Q: What does rev-vdW-DF2 give for IrF adsorbed on Ir(111) with an I precoverage of 2.9 nm⁻² (surface cell area 1.03 nm²)?
A: The shortest adsorbate-surface Ir-Ir bond length is 2.46 Å and the d(Ir–F) in the adsorbate is 1.90 Å.